[r2SCAN+rVV10] antipolar Pbca Hf0.5Zr0.5O2 (100) slab in vacuum (6 cation layers), clean film at a biaxial strain of -3%, Hf planes alternating with Zr planes, indexed to a 10.0 × 5.2 × 5.1 Å bulk cell (remark: not checked against measurements; it may have no barrier to the lower form; only metastable; the k-mesh can miss a band edge): ionisation energy I (mean of top and bottom faces) = 7.64 eV, depth of the conduction band minimum below the vacuum level, averaged over both faces = 3.58 eV, calculated electronic band gap (counting any surface states) = 4.1 eV
[HSE06 on r2SCAN+rVV10 geometries] free-standing (100) slab of polar orthorhombic (Pca21) ZrO2 with 6 cation layers, polar axis: c, supercell: 2x1, adsorbates: none (remark: this method missed its lab check; the k-mesh can miss a band edge): ionisation potential from the bulk valence band maximum averaged over the two faces = 8.52 eV
[HSE06 on r2SCAN+rVV10 geometries] a free-standing (001) film of 2 cation layers cut from non-polar orthorhombic (Pbcn) HfO2, indexed on a 4.9 × 5.7 × 5.2 Å cell, bare (remark: not checked against measurements; the film left that phase as it relaxed, and what it became depends on the search; the k-mesh can miss a band edge): ionisation energy I (mean of top and bottom faces) = 7.79 eV, depth of the conduction band minimum below the vacuum level, averaged over both faces = 2.11 eV, calculated electronic band gap (counting any surface states) = 5.7 eV